{"compound": "PtIr", "space_group": "R-3m", "method": "LDA", "density of states within about 0.2 eV of the Fermi level [states/eV per atom]": 1.266, "mean Fermi velocity [10⁵ m/s]": 5.028}
{"compound": "Al2InP3", "space_group": "Pmm2", "system": "(010) plane strained biaxially by -3.6%", "method": "MACE-MPA-0 (machine-learned potential)", "energy relative to the unstrained cell [meV/atom]": 30.45, "mean in-plane stress, positive in tension [GPa]": -5.944}